DFT results

Crystal	Space group	System	Theory	Average DOS within approximately ±0.4 eV of the Fermi level [states/eV per atom]
CaCu2O3	Pmmn, No. 59	bismuth incorporated on the calcium sublattice (Bi_Ca), 1 out of 8	OFR2	0.286